NdTaSbO in P4/nmm / SevenNet-l3i5 (machine-learned potential) / G_Hill: 24.22 GPa / Hill Young's modulus EH: 67.03 GPa / elastic stiffness coefficient c11: 128.0 GPa / elastic stiffness coefficient c12: 117.9 GPa / elastic stiffness coefficient c13: 83.62 GPa / elastic stiffness coefficient c33: 92.31 GPa
orthorhombic Zn3Se2Te in C222, orthorhombic / PET-OMat-S+D3(BJ) (machine-learned potential) / G_Hill: 31.54 GPa / Hill Young's modulus EH: 80.98 GPa / ν (Hill average): 0.284 / speed of sound (longitudinal, polycrystalline): 4.149 km/s / polycrystalline transverse sound velocity: 2.280 km/s / Debye temperature from elastic constants: 270.2 K
tetragonal Rb2AsF5 in I4mm, tetragonal / DFT (LDA) / G_Hill: 9.80 GPa / Hill Young's modulus EH: 25.97 GPa / elastic stiffness coefficient c11: 37.45 GPa / elastic stiffness coefficient c12: 16.32 GPa / elastic stiffness coefficient c13: 19.13 GPa
trigonal SnHfScN in P-3m1, trigonal / PET-OMAD-S (machine-learned potential) / G_Hill: 65.07 GPa / Hill Young's modulus EH: 166.4 GPa / elastic stiffness coefficient c11: 203.9 GPa / elastic stiffness coefficient c12: 74.75 GPa / elastic stiffness coefficient c13: 91.44 GPa / elastic stiffness coefficient c33: 205.3 GPa
monoclinic Ag2B2SSe3 in C2, monoclinic / DFT (PBEsol) / G_Hill: 24.01 GPa / Hill Young's modulus EH: 65.84 GPa / ν (Hill average): 0.371 / speed of sound (longitudinal, polycrystalline): 4.447 km/s / polycrystalline transverse sound velocity: 2.013 km/s / Debye temperature from elastic constants: 259.1 K
tetragonal ZnCa3O4 in I4/mmm, tetragonal / rigid-ion Morse (force field) / G_Hill: 71.74 GPa / Hill Young's modulus EH: 181.1 GPa / elastic stiffness coefficient c11: 260.5 GPa / elastic stiffness coefficient c12: 48.70 GPa / elastic stiffness coefficient c13: 59.22 GPa / elastic stiffness coefficient c33: 290.8 GPa
rhombohedral Cu2PtLa in R3m, rhombohedral / PET-OMat-S (machine-learned potential) / G_Hill: 28.08 GPa / Hill Young's modulus EH: 75.45 GPa / elastic stiffness coefficient c11: 128.7 GPa / elastic stiffness coefficient c12: 57.64 GPa / elastic stiffness coefficient c13: 56.72 GPa / elastic stiffness coefficient c33: 123.3 GPa
hexagonal AlZnTi4N2 in P-6m2, hexagonal / PET-OMat-S (machine-learned potential) / G_Hill: 90.65 GPa / Hill Young's modulus EH: 221.7 GPa / elastic stiffness coefficient c11: 256.6 GPa / elastic stiffness coefficient c12: 64.13 GPa / elastic stiffness coefficient c13: 77.96 GPa / elastic stiffness coefficient c33: 247.6 GPa
tetragonal BAl4N2As3 in I-4m2, tetragonal / PET-OMAD-S (machine-learned potential) / G_Hill: 54.00 GPa / Hill Young's modulus EH: 140.0 GPa / elastic stiffness coefficient c11: 166.2 GPa / elastic stiffness coefficient c12: 81.61 GPa / elastic stiffness coefficient c13: 94.82 GPa / elastic stiffness coefficient c33: 154.9 GPa
orthorhombic AlMnSi in Pnma, orthorhombic / DFT (PBEsol) / G_Hill: 145.0 GPa / Hill Young's modulus EH: 345.1 GPa / ν (Hill average): 0.190 / speed of sound (longitudinal, polycrystalline): 8.591 km/s / polycrystalline transverse sound velocity: 5.314 km/s
PdNiAuIn in Pmmm / SevenNet-0 (machine-learned potential) (remark: doubtful: it relaxed to a cell whose proportions differ from the given one's by over 8%) / G_Hill: 23.07 GPa / Hill Young's modulus EH: 65.33 GPa / ν (Hill average): 0.416 / speed of sound (longitudinal, polycrystalline): 3.613 km/s / polycrystalline transverse sound velocity: 1.369 km/s / Debye temperature from elastic constants: 183.2 K
trigonal CdAl2Pd9 in P-3m1, trigonal / SevenNet-0 (machine-learned potential) / G_Hill: 35.04 GPa / Hill Young's modulus EH: 97.80 GPa / elastic stiffness coefficient c11: 215.5 GPa / elastic stiffness coefficient c12: 129.5 GPa / elastic stiffness coefficient c13: 120.9 GPa / elastic stiffness coefficient c33: 230.5 GPa
RaPbTeO6 in P312 / PET-MAD-S 1.6 (machine-learned potential) / G_Hill: 37.10 GPa / Hill Young's modulus EH: 95.72 GPa / elastic stiffness coefficient c11: 161.3 GPa / elastic stiffness coefficient c12: 82.15 GPa / elastic stiffness coefficient c13: 44.54 GPa / elastic stiffness coefficient c33: 80.41 GPa
orthorhombic Sn2GeSiO8 in Cmm2, orthorhombic / PET-OMAD-S (machine-learned potential) / G_Hill: 113.3 GPa / Hill Young's modulus EH: 288.8 GPa / ν (Hill average): 0.274 / speed of sound (longitudinal, polycrystalline): 7.631 km/s / polycrystalline transverse sound velocity: 4.256 km/s / Debye temperature from elastic constants: 648.2 K
tetragonal Ru2TaSi in P4/mmm, tetragonal / PET-OMAD-S (machine-learned potential) / G_Hill: 106.6 GPa / Hill Young's modulus EH: 281.3 GPa / elastic stiffness coefficient c11: 425.1 GPa / elastic stiffness coefficient c12: 146.2 GPa / elastic stiffness coefficient c13: 198.7 GPa / elastic stiffness coefficient c33: 403.8 GPa
cubic AlIrRuZr in F-43m, cubic / DFT (PBEsol) / G_Hill: 110.7 GPa / Hill Young's modulus EH: 285.2 GPa / elastic stiffness coefficient c11: 375.9 GPa / elastic stiffness coefficient c12: 148.0 GPa / elastic stiffness coefficient c44: 108.7 GPa / ν (Hill average): 0.288
hexagonal InZnHf4N2 in P-6m2, hexagonal / SevenNet-0 (machine-learned potential) / G_Hill: 51.30 GPa / Hill Young's modulus EH: 137.2 GPa / elastic stiffness coefficient c11: 225.0 GPa / elastic stiffness coefficient c12: 99.36 GPa / elastic stiffness coefficient c13: 110.8 GPa / elastic stiffness coefficient c33: 179.3 GPa
cubic AlCu2Ni in F-43m, cubic / EAM (force field) / G_Hill: 28.16 GPa / Hill Young's modulus EH: 77.83 GPa / elastic stiffness coefficient c11: 115.9 GPa / elastic stiffness coefficient c12: 106.7 GPa / elastic stiffness coefficient c44: 73.25 GPa / ν (Hill average): 0.382
tetragonal HgMn4SeTe4 in I-4, tetragonal / MACE-MPA-0 (machine-learned potential) (remark: not the ground state) / G_Hill: 13.41 GPa / Hill Young's modulus EH: 36.25 GPa / elastic stiffness coefficient c11: 56.23 GPa / elastic stiffness coefficient c12: 30.93 GPa / elastic stiffness coefficient c13: 35.18 GPa / elastic stiffness coefficient c33: 51.21 GPa
monoclinic Zn2CdSe2S in Cc, monoclinic / Stillinger-Weber (force field) / G_Hill: 33.81 GPa / Hill Young's modulus EH: 87.16 GPa / highest Gamma-point phonon wavenumber of the calculated cell: 432.7 cm^-1 / mixing enthalpy with respect to Cc CdZn2Se3 and Cc CdZn2S3: 6.218 meV/atom / ν (Hill average): 0.289 / speed of sound (longitudinal, polycrystalline): 4.717 km/s
Ba4Au2AsP in P2/m / PET-MAD-S 1.6+D3(BJ) (machine-learned potential) / G_Hill: 17.96 GPa / Hill Young's modulus EH: 45.44 GPa / ν (Hill average): 0.265 / speed of sound (longitudinal, polycrystalline): 3.053 km/s / polycrystalline transverse sound velocity: 1.726 km/s / Debye temperature from elastic constants: 172.9 K
monoclinic CuYS2 in P2/m, monoclinic / PET-OMAD-S (machine-learned potential) / G_Hill: 37.18 GPa / Hill Young's modulus EH: 95.24 GPa / ν (Hill average): 0.281 / speed of sound (longitudinal, polycrystalline): 5.166 km/s / polycrystalline transverse sound velocity: 2.852 km/s / Debye temperature from elastic constants: 350.5 K
monoclinic TiZr2Ca3N6 in C2/m, monoclinic / MACE-MPA-0 (machine-learned potential) / G_Hill: 113.0 GPa / Hill Young's modulus EH: 274.3 GPa / ν (Hill average): 0.213 / speed of sound (longitudinal, polycrystalline): 8.156 km/s / polycrystalline transverse sound velocity: 4.924 km/s / Debye temperature from elastic constants: 691.1 K
rhombohedral RhLa2Te in R-3m, rhombohedral / PET-OMat-S (machine-learned potential) / G_Hill: 22.75 GPa / Hill Young's modulus EH: 59.97 GPa / elastic stiffness coefficient c11: 81.45 GPa / elastic stiffness coefficient c12: 33.86 GPa / elastic stiffness coefficient c13: 43.76 GPa / elastic stiffness coefficient c33: 91.84 GPa
Cu2ZnSiS2Te2 in C2 / PET-MAD-S 1.6 (machine-learned potential) / G_Hill: 30.77 GPa / Hill Young's modulus EH: 79.92 GPa / ν (Hill average): 0.298 / speed of sound (longitudinal, polycrystalline): 4.572 km/s / polycrystalline transverse sound velocity: 2.450 km/s / Debye temperature from elastic constants: 291.4 K
CaCdOSe in P63mc / MACE-MPA-0 (machine-learned potential) / G_Hill: 27.43 GPa / Hill Young's modulus EH: 71.30 GPa / elastic stiffness coefficient c11: 93.17 GPa / elastic stiffness coefficient c12: 40.96 GPa / elastic stiffness coefficient c13: 40.60 GPa / elastic stiffness coefficient c33: 103.8 GPa
tetragonal SnPb6Se7 in I4/mmm, tetragonal / SevenNet-0 (machine-learned potential) / G_Hill: 18.27 GPa / Hill Young's modulus EH: 47.71 GPa / elastic stiffness coefficient c11: 65.16 GPa / elastic stiffness coefficient c12: 45.36 GPa / elastic stiffness coefficient c13: 12.88 GPa / elastic stiffness coefficient c33: 96.26 GPa
monoclinic HfCu2S3 in P21/m, monoclinic / PET-OMat-S (machine-learned potential) / G_Hill: 29.03 GPa / Hill Young's modulus EH: 75.14 GPa / ν (Hill average): 0.294 / speed of sound (longitudinal, polycrystalline): 4.141 km/s / polycrystalline transverse sound velocity: 2.235 km/s / Debye temperature from elastic constants: 277.7 K
orthorhombic AlInMg in Imma, orthorhombic / PET-OMAD-S (machine-learned potential) / G_Hill: 9.69 GPa / Hill Young's modulus EH: 27.24 GPa / ν (Hill average): 0.406 / speed of sound (longitudinal, polycrystalline): 3.830 km/s / polycrystalline transverse sound velocity: 1.522 km/s / Debye temperature from elastic constants: 183.3 K
tetragonal Au6ZrSc in P4/mmm, tetragonal / PET-OMat-S (machine-learned potential) / G_Hill: 11.09 GPa / Hill Young's modulus EH: 32.19 GPa / elastic stiffness coefficient c11: 128.3 GPa / elastic stiffness coefficient c12: 108.2 GPa / elastic stiffness coefficient c13: 94.05 GPa / elastic stiffness coefficient c33: 138.6 GPa
orthorhombic ZnCdMg2Se2S2 in Amm2, orthorhombic / MACE-MPA-0 (machine-learned potential) / G_Hill: 18.17 GPa / Hill Young's modulus EH: 48.59 GPa / highest Gamma-point phonon wavenumber of the calculated cell: 316.3 cm^-1 / mixing enthalpy with respect to Amm2 Mg2CdZnSe4 and Amm2 Mg2CdZnS4: 11.90 meV/atom / ν (Hill average): 0.337 / speed of sound (longitudinal, polycrystalline): 4.465 km/s
Sn3Si2Ge in Imm2 / DFT (PBEsol) / G_Hill: 36.70 GPa / Hill Young's modulus EH: 91.16 GPa / ν (Hill average): 0.242 / calculated Vickers hardness (empirical relation): 5.541 GPa / speed of sound (longitudinal, polycrystalline): 4.681 km/s